Computed values

a-Al₂O₃ (7.2 OH/nm²), isopropoxodimethylaluminium adsorbed on a full inhibitor layer of aniline (bound by aniline + OH* → C6H6N* + H2O; 4.5 per nm²), 1.11 nm² surface unit cell by transition-state theory on HSE06-D3(BJ)//r²SCAN+rVV10 (remark: not checked against measurements; one patch of a glass that a learned potential made; the slab has a lower form; with estimated vibrations) => log10 of the rate coefficient for molecular desorption in s⁻¹ at 150 °C 12.2
amorphous InGaZnO4, O atom (of a hydroxyl; neighbours Ga at 2.02 Å (which has 5 O), In at 2.28 Å (6 O), In at 2.33 Å (5 O); H at 0.983 Å; 0.98 Å from the defect) at interstitial H (charge +1; as a hydroxyl; nearest metals In at 2.5 Å, In at 2.7 Å, In at 2.7 Å, Ga at 2.7 Å and Ga at 2.8 Å) by r2SCAN (remark: such values missed their lab check; a learned potential made the glass) => electric quadrupole coupling constant C_Q of the O-17 nucleus -5.03 MHz, asymmetry parameter η of the electric field gradient tensor 0.52
dissociative electron attachment to gas-phase CF₃Br yielding CF₂Br⁻ + F by ωB97M-V//ωB97X-D3(BJ) (remark: not checked against measurements) => thermochemical threshold at 0 K 2.92 eV
m-hafnium oxide, C_O-Si_Hf pair, charge +1, spin 1/2, on the O site with 4 Hf at a mean 2.20 Å, about C1 symmetry, nucleus: Si with 3 O at 1.64 to 1.67 Å and 1 C at 1.85 Å, part of the defect, 1.85 Å from the atom with the most spin by PBEsol on HSE06 geometries (remark: this charge is never the stable one) => site spin magnetisation (Voronoi-cell integration) 0.027 electrons
gas-phase reaction NiCl2(NCMe) → NiCl2 + MeCN, NCMe: acetonitrile by ωB97M(2)//PBE0-D3(BJ) (remark: this method missed its lab check) => bond-breaking enthalpy at 298 K 89.4 kJ mol⁻¹
amorphous Ga-Zn mixed oxide with a molar Ga-to-Zn ratio of 1:5, O atom (bonded to 3 Zn; 3.39 Å from the defect) at an O vacancy holding two H (charge 0; as two H on metals; the missing O was bonded to 4 Zn; nearest metals Zn at 1.7 Å, Zn at 1.8 Å, Zn at 2.8 Å, Zn at 2.9 Å and Zn at 3.7 Å) by HSE06 on r²SCAN geometries (remark: such values missed their lab check; a learned potential made the glass) => electric quadrupole coupling constant C_Q of the O-17 nucleus 2.70 MHz
H-transfer step from adsorbed CH₃C(C)CH₂ to the W(110) surface, CH₃C(C)CH₂* → CH₃C(C)CH* + H* by harmonic transition-state theory on optB88-vdW//rev-vdW-DF2 (remark: the same calculation in rev-vdW-DF2 missed its lab check on barriers) => log10 k_fwd (s⁻¹) at 200 °C 10.1, log10 k_fwd (s⁻¹) at 300 °C 10.7, log10 k_fwd (s⁻¹) at 400 °C 11.1, log10 of the reverse rate coefficient in s⁻¹ per surface site at 300 °C, for unit coverages of the reacting species 4.9
ruthenium monosilicide (No. 221), free-standing [100] nanowire (d = 0.81 nm), modeled as a periodic Ru₆Si₆ cell of 12 atoms by RPBE on rescaled r²SCAN geometries (remark: functionals differ widely on its moments; its moments gain little, and may vanish with more k-points) => DOS at E_F 0.986 states/(eV atom)
zinc-blende gallium arsenide (No. 216), Pt_Ga, net spin moment: 2 μB for charge +1, 3 μB for charge 0 by DD-r²SCAN (remark: the spin is unsure; such barriers missed their lab check, and real ones can be far lower) => classical electron capture barrier at charge +1 from the configuration coordinate diagram 2.20 eV, Marcus barrier for hole capture in charge state 0 0.07 eV
gas-phase protolysis Si(CH3)3(N(CH3)2) + HI → SiI(CH3)2(N(CH3)2) + CH4 by CCSD(T)//ωB97X-D3(BJ) => Δ_rH(298 K) -111.1 kJ mol⁻¹
gas-phase reaction SeH(NHtBu) → SeH(NH2) + Me2C=CH2 by transition-state theory on PBE0-D3(BJ) (remark: not checked against measurements) => log10 of the first-order rate coefficient at the high-pressure limit, in s⁻¹, at 200 °C -14.4, log10 of the first-order rate coefficient at the high-pressure limit, in s⁻¹, at 300 °C -9.4, log10 of the first-order rate coefficient at the high-pressure limit, in s⁻¹, at 400 °C -6.0
amorphous Zr₂Al₂O₇ network, reaction Zr-O + H2O → Zr-OH + H-O of one molecule with one Zr-O bond, molecular precursor state for attack at Zr bonded to 6 O, leaving O bonded to 3 Zr at 104° and 133° to the target bond, a single 2.18 Å bond selected for low TS energy by r²SCAN+rVV10 (remark: a learned potential made the glass; other bonds change too) => attacked-Zr Bader charge 2.66 e, leaving O Bader charge -1.34 e, net atomic charge of the molecule's O from Bader analysis -1.43 e, Bader charge of the transferred hydrogen 0.65 e
isolated neutral Sc–Au atom pair, lowest potential curve found, separated-atom asymptote set to zero by scalar-relativistic PBE0 (remark: not checked against measurements) => interaction energy at a separation of 1.3 Å 39.56 eV, interaction energy at a separation of 1.4 Å 25.24 eV, interaction energy at a separation of 1.5 Å 15.82 eV, interaction energy at a separation of 1.6 Å 9.686 eV, interaction energy at a separation of 1.8 Å 2.624 eV, interaction energy at a separation of 2 Å -0.597 eV
amorphous oxide with a metal composition of In:Ga:Zn = 1:1:4, O atom (bonded to 2 In and 1 Zn; to 2 In and 2 Zn without the defect; 2.98 Å from the defect) at an O vacancy (charge 0; the missing O was bonded to 1 In and 3 Zn; nearest metals Zn at 1.5 Å, Zn at 1.7 Å, Zn at 1.8 Å, In at 2.3 Å and Zn at 3.3 Å) by HSE06 on r²SCAN geometries (remark: such values missed their lab check; a learned potential made the glass) => electric quadrupole coupling constant C_Q of the O-17 nucleus -3.14 MHz
dissociative electron ionisation of an isolated HNO molecule into NH⁺, atomic oxygen and 2 outgoing electrons by r²SCAN-D4//ωB97X-D3(BJ) (remark: not checked against measurements; a ground state's spin is unsure) => thermochemical threshold at 0 K 18.55 eV
aqueous conversion of [Ce(SO4)2(H2O)6]⁻ (tricapped trigonal prismatic, doublet, ligand bound by 3 sulfuryl O) to [Ce(SO4)2(H2O)7]⁻ (capped square antiprismatic, doublet, ligand bound by 2 sulfuryl O), balanced by liquid water; ligand, in any protonation state: sulfate by PBE0-D3(BJ)/SMD//B3LYP-D4 with no outer waters (remark: not checked against measurements) => ΔG°(25 °C) 14.7 kJ mol⁻¹